DFT results

With GGA-PBE, we obtain for a free-standing 2D crystal of ordered CrSiTe0.5S2.5 (remark: not the ground state; doubtful: the cell and its end members may not have kept one structure) an energy of mixing from CrSiTe3 and CrSiS3 as such sheets of 15.08 meV/atom.
With SevenNet-l3i5 (machine-learned potential), we obtain for a sheet of Cr2Si2Te5S (remark: doubtful: the cell and its end members may not have kept one structure) an energy of mixing from CrSiTe3 and CrSiS3 as such sheets of 24.16 meV/atom.